First-principles data

Compound, Case, Functional, Remark, Result
non-crystalline InGaZnO₄, "Zn atom (neighbours O at 1.94, 1.98 and 2.08 Å; nearest metal In at 2.83 Å; 5.28 Å from the defect) with the most spin in its sphere at an O vacancy holding one H (charge 0; as H on metal; the missing O was bonded to 1 In and 3 Zn; nearest metals Zn at 1.7 Å, Zn at 1.9 Å, Zn at 2.6 Å, In at 2.7 Å and Ga at 3.2 Å)", HSE06 on r2SCAN geometries, a learned potential made the glass; this form is never the stable one in HSE06, net s spin on the atom (in its PAW sphere) 0.088 electrons; net p spin on the atom (in its PAW sphere) 0.065 electrons; net d spin on the atom (in its PAW sphere) 0.003 electrons
amorphous In-Ga oxide (In:Ga = 1:1), "O atom (neighbours Ga at 1.86 Å (which has 4 O), In at 2.15 Å (5 O), In at 2.18 Å (4 O); 3.04 Å from the defect) at an O vacancy (charge +1; the missing O was bonded to 2 In and 1 Ga; nearest metals Ga at 1.7 Å, In at 1.9 Å, In at 2.7 Å, Ga at 3.1 Å and Ga at 3.2 Å)", DFT (r2SCAN), a learned potential made the glass; this form is never the stable one in HSE06, net s spin on the atom (in its PAW sphere) 0.008 electrons; net p spin on the atom (in its PAW sphere) 0.087 electrons
"indium zinc oxide (amorphous, 1 In per 1 Zn)", "H atom (neighbours Zn at 1.71 Å (which has 3 O), Zn at 1.77 Å (4 O); nearest O at 2.44 and 2.63 Å) with the most spin in its sphere at an O vacancy holding two H (charge +1; as two H on metals; the missing O was bonded to 2 In and 1 Zn; nearest metals Zn at 1.8 Å, In at 2.1 Å, In at 2.2 Å, In at 3.2 Å and In at 3.4 Å)", HSE06 on r2SCAN geometries, a learned potential made the glass; the structure isn't a minimum in HSE06; this form is never the stable one in HSE06, net s spin on the atom (in its PAW sphere) 0.183 electrons
amorphous 1:2:1 indium-gallium-zinc oxide, "O atom (neighbours Ga at 1.84 Å (which has 4 O), Zn at 1.92 Å (4 O), In at 2.06 Å (5 O); 2.42 Å from the defect) at interstitial H (charge 0; as H on metal; nearest metals Zn at 1.8 Å, Ga at 2.5 Å, Ga at 2.9 Å, Ga at 3.0 Å and Ga at 3.1 Å)", LAK on r2SCAN geometries, a learned potential made the glass; this form is never the stable one in HSE06, net s spin on the atom (in its PAW sphere) 0.005 electrons; net p spin on the atom (in its PAW sphere) 0.064 electrons
amorphous Ga-Zn oxide (Ga:Zn = 1:2), "Zn atom (neighbours O at 1.92, 1.92, 2.02 and 2.32 Å; nearest metal Ga at 2.87 Å; 2.09 Å from the defect) at an O vacancy (charge +1; the missing O was bonded to 4 Zn; nearest metals Zn at 1.7 Å, Zn at 2.1 Å, Zn at 2.1 Å, Zn at 2.6 Å and Zn at 3.2 Å)", DFT (r2SCAN), a learned potential made the glass; this form is never the stable one in HSE06, net s spin on the atom (in its PAW sphere) 0.002 electrons; net p spin on the atom (in its PAW sphere) 0.009 electrons; net d spin on the atom (in its PAW sphere) 0.017 electrons
amorphous 3:1:2 indium-gallium-zinc oxide, "In atom (neighbours O at 2.14, 2.15, 2.23, 2.27, 2.28 and 2.29 Å; nearest metal In at 3.16 Å; 4.65 Å from the defect) at interstitial H (charge 0; as H on metal; nearest metals In at 2.4 Å, Zn at 2.7 Å, Zn at 2.8 Å, Zn at 3.0 Å and In at 3.1 Å)", LAK on r2SCAN geometries, a learned potential made the glass; the structure isn't a minimum in HSE06; this form is never the stable one in HSE06, net s spin on the atom (in its PAW sphere) 0.001 electrons; net p spin on the atom (in its PAW sphere) 0.003 electrons; net d spin on the atom (in its PAW sphere) 0.001 electrons
amorphous 3:2:1 indium-gallium-zinc oxide, "O atom (neighbours In at 2.10 Å (which has 5 O), In at 2.12 Å (5 O), In at 2.24 Å (6 O), In at 2.49 Å (5 O); 2.94 Å from the defect) at an O vacancy (charge +1; the missing O was bonded to 3 In; nearest metals In at 2.1 Å, In at 2.4 Å, In at 3.2 Å, In at 3.3 Å and Ga at 3.5 Å)", DFT (r2SCAN), a learned potential made the glass; it may ionize in a larger cell; this form is never the stable one in HSE06, net s spin on the atom (in its PAW sphere) 0.009 electrons; net p spin on the atom (in its PAW sphere) 0.020 electrons
non-crystalline Ga₂O₃, "H atom (neighbours Ga at 1.77 Å (which has 4 O); nearest O at 1.86 and 2.54 Å) at interstitial H (charge 0; as H on metal; nearest metals Ga at 1.8 Å, Ga at 2.3 Å, Ga at 2.7 Å, Ga at 3.0 Å and Ga at 3.0 Å)", DFT (r2SCAN), a learned potential made the glass; this form is never the stable one in HSE06, net s spin on the atom (in its PAW sphere) 0.233 electrons
amorphous In-Zn oxide (In:Zn = 1:3), "Zn atom (neighbours O at 1.92, 1.93 and 2.03 Å; H at 1.61 Å; nearest metal Zn at 2.64 Å; 1.61 Å from the defect) at an O vacancy holding two H (charge +1; as two H on metals; the missing O was bonded to 2 In and 2 Zn; nearest metals Zn at 1.8 Å, Zn at 2.4 Å, In at 2.5 Å, In at 2.6 Å and Zn at 2.7 Å)", DFT (r2SCAN), a learned potential made the glass; the structure isn't a minimum in HSE06; this form is never the stable one in HSE06, net s spin on the atom (in its PAW sphere) 0.005 electrons; net p spin on the atom (in its PAW sphere) 0.012 electrons; net d spin on the atom (in its PAW sphere) 0.011 electrons
"gallium zinc oxide (amorphous, 1 Ga per 1 Zn)", "O atom (neighbours Ga at 1.79 Å (which has 4 O), Zn at 1.93 Å (3 O), Zn at 1.96 Å (4 O); 3.35 Å from the defect) at an O vacancy (charge +1; the missing O was bonded to 4 Zn; nearest metals Zn at 1.9 Å, Zn at 1.9 Å, Zn at 2.1 Å, Zn at 2.8 Å and Ga at 3.3 Å)", HSE06 on r2SCAN geometries, a learned potential made the glass; this form is never the stable one in HSE06, net s spin on the atom (in its PAW sphere) 0.005 electrons; net p spin on the atom (in its PAW sphere) 0.048 electrons
amorphous Ga-Zn oxide (Ga:Zn = 2:1), "Ga atom (neighbours O at 1.84, 1.86, 1.94 and 2.13 Å; nearest metal Zn at 2.52 Å; 2.67 Å from the defect) at an O vacancy holding one H (charge 0; as H on metal; the missing O was bonded to 3 Ga; nearest metals Ga at 1.5 Å, Ga at 2.0 Å, Ga at 2.7 Å, Zn at 2.8 Å and Zn at 3.4 Å)", HSE06 on r2SCAN geometries, a learned potential made the glass; this form is never the stable one in HSE06, net s spin on the atom (in its PAW sphere) 0.060 electrons; net p spin on the atom (in its PAW sphere) 0.063 electrons; net d spin on the atom (in its PAW sphere) 0.018 electrons
amorphous 3:1:1 indium-gallium-zinc oxide, "In atom (neighbours O at 2.13, 2.13, 2.16, 2.22, 2.23 and 2.28 Å; nearest metal Zn at 3.03 Å; 5.09 Å from the defect) at an O vacancy (charge +1; the missing O was bonded to 4 In; nearest metals In at 1.9 Å, In at 2.1 Å, In at 2.3 Å, In at 2.8 Å and Zn at 3.8 Å)", DFT (r2SCAN), a learned potential made the glass; the structure isn't a minimum in HSE06; this form is never the stable one in HSE06, net s spin on the atom (in its PAW sphere) 0.002 electrons; net p spin on the atom (in its PAW sphere) 0.002 electrons; net d spin on the atom (in its PAW sphere) 0.001 electrons
amorphous 2:1:2 indium-gallium-zinc oxide, "Ga atom (neighbours O at 1.85, 1.85 and 1.87 Å; nearest metal Zn at 2.89 Å; 1.87 Å from the defect) with the most spin in its sphere at an O vacancy (charge +1; the missing O was bonded to 1 In, 1 Ga and 1 Zn; nearest metals Ga at 1.9 Å, Zn at 2.1 Å, Zn at 2.6 Å, In at 3.0 Å and Ga at 3.7 Å)", HSE06 on r2SCAN geometries, a learned potential made the glass; this form is never the stable one in HSE06, net s spin on the atom (in its PAW sphere) 0.089 electrons; net p spin on the atom (in its PAW sphere) 0.111 electrons; net d spin on the atom (in its PAW sphere) 0.011 electrons
amorphous In-Ga-Zn oxide (In:Ga:Zn = 1:1:4), "Zn atom (neighbours O at 1.95, 2.10, 2.15, 2.16 and 2.19 Å; nearest metal Zn at 2.67 Å; 4.4 Å from the defect) at interstitial H (charge 0; as H on metal; nearest metals Zn at 1.7 Å, Zn at 1.7 Å, Zn at 3.3 Å, Ga at 3.4 Å and In at 3.5 Å)", LAK on r2SCAN geometries, a learned potential made the glass; the structure isn't a minimum in HSE06; this form is never the stable one in HSE06, net s spin on the atom (in its PAW sphere) -0.003 electrons; net p spin on the atom (in its PAW sphere) -0.002 electrons; net d spin on the atom (in its PAW sphere) 0.009 electrons
amorphous 4:2:3 indium-gallium-zinc oxide, "In atom (neighbours O at 2.05, 2.14, 2.14 and 2.29 Å; nearest metal Ga at 3.18 Å; 1.88 Å from the defect) with the most spin in its sphere at an O vacancy (charge +1; the missing O was bonded to 3 In; nearest metals In at 1.9 Å, In at 2.2 Å, In at 2.3 Å, Ga at 3.0 Å and Zn at 3.1 Å)", HSE06 on r2SCAN geometries, a learned potential made the glass; it may ionize in a larger cell; this form is never the stable one in HSE06, net s spin on the atom (in its PAW sphere) 0.083 electrons; net p spin on the atom (in its PAW sphere) 0.062 electrons; net d spin on the atom (in its PAW sphere) 0.009 electrons
amorphous In-Ga-Zn oxide (In:Ga:Zn = 1:1:2), "O atom (neighbours Ga at 1.83 Å (which has 3 O), Zn at 1.94 Å (4 O), Zn at 1.97 Å (4 O); 2.73 Å from the defect) at an O vacancy (charge +1; the missing O was bonded to 1 In, 1 Ga and 2 Zn; nearest metals Zn at 1.8 Å, Ga at 1.9 Å, In at 2.2 Å, Zn at 2.4 Å and In at 3.4 Å)", DFT (r2SCAN), a learned potential made the glass; it may ionize in a larger cell; this form is never the stable one in HSE06, net s spin on the atom (in its PAW sphere) 0.006 electrons; net p spin on the atom (in its PAW sphere) 0.057 electrons